First-principles data

crystal; symmetry; method; CBM effective mass [mₑ]
AuAsO4; C2/c; r2SCAN; 4.00
RbLaO2; R-3m; r2SCAN; 0.70